Within r2SCAN meta-GGA, Rh impurity at the bcc-Mo Σ13(510)[001] STGB (solute coverage of one atom per 0.76 nm²) (remark: this method missed its lab check) is found to have a lowest segregation energy, referenced to a substitutional site in bulk Mo (negative values favour segregation) of -1.03 eV.